Ru(0001), with a full layer of H in fcc hollows versus amorphous SiO2 with 4.1 OH per nm², initial uptake of HfCl4 after the inhibitor (dimethylamino)trimethylsilane (100 Pa; a full layer wherever it stays), precursor supplied at 10 Pa by transition-state theory on rev-vdW-DF2//r2SCAN+rVV10 (no better than guessing on published processes) (remark: this method missed its lab check on sticking probabilities; first steps on ideal surfaces, not a film's selectivity; one patch of a glass that a learned potential made; the limits are for a further step that takes 1 s or no time; the slab has a lower form; this approach missed its lab check on selectivity; uptake on SiO2 may be too high) → lower limit of log10 of the uptake rate on H-covered Ru over that on SiO2 (150 °C) -1.6, lower limit of log10 of the uptake rate on H-covered Ru over that on SiO2 (250 °C) -3.6, upper limit of log10 of the uptake rate on H-covered Ru over that on SiO2 (150 °C) 3.0, upper limit of log10 of the uptake rate on H-covered Ru over that on SiO2 (250 °C) 2.6